Q: What does rVV10 give for an atomically thin sheet of Nb₂W₂MoS₁₀ (Cm, monoclinic) (N = 2 layers)?
A: The workfunction is 6.01 eV.